ordered ScSb3Se0.5S0.5Te5, ultrathin sheet by PBEsol → E_mix (reference: ScSb3SeTe5 and ScSb3STe5 sheets of the same type) 0.002 meV per atom